Q: What does r²SCAN give for Ni<sub>4</sub>NbZr<sub>4</sub>P<sub>4</sub> (space group I4/m)?
A: The magnitude of the Nb quadrupole coupling constant is 39.8 MHz, the frequency of the uppermost Nb NQR line is 6.63 MHz, the main component V<sub>zz</sub> of the EFG tensor at Ni is 2.76 ×10²¹ V/m², the (V<sub>xx</sub> − V<sub>yy</sub>)/V<sub>zz</sub> at the Ni site is 0.02, the magnitude of the Ni quadrupole coupling constant is 10.8 MHz and the frequency of the uppermost Ni NQR line is 5.41 MHz.

Task: estimate the r²SCAN result for InCrVC (space group P-3m1).
Answer: magnitude of the Cr quadrupole coupling constant 5.96 MHz, frequency of the uppermost Cr NQR line 2.98 MHz, main component V<sub>zz</sub> of the EFG tensor at In -21.6 ×10²¹ V/m², (V<sub>xx</sub> − V<sub>yy</sub>)/V<sub>zz</sub> at the In site 0.00, magnitude of the In quadrupole coupling constant 403 MHz and frequency of the uppermost In NQR line 67.2 MHz

Q: What does r2SCAN+rVV10 give for EuMn₂Sb₂ (space group P3̄m1)?
A: The magnitude of the Mn quadrupole coupling constant is 10.7 MHz, the frequency of the uppermost Mn NQR line is 3.20 MHz, the main component V<sub>zz</sub> of the EFG tensor at Sb is -1.76 ×10²¹ V/m², the (V<sub>xx</sub> − V<sub>yy</sub>)/V<sub>zz</sub> at the Sb site is 0.00, the magnitude of the Sb quadrupole coupling constant is 23.1 MHz and the frequency of the uppermost Sb NQR line is 6.93 MHz.

Task: estimate the r²SCAN result for Cu<sub>3</sub>Ta<sub>2</sub>Ge (space group P6<sub>3</sub>/mmc).
Answer: magnitude of the Cu quadrupole coupling constant 12.4 MHz, frequency of the uppermost Cu NQR line 6.54 MHz, main component V<sub>zz</sub> of the EFG tensor at Ge 3.49 ×10²¹ V/m², (V<sub>xx</sub> − V<sub>yy</sub>)/V<sub>zz</sub> at the Ge site 0.00, magnitude of the Ge quadrupole coupling constant 16.5 MHz and frequency of the uppermost Ge NQR line 2.75 MHz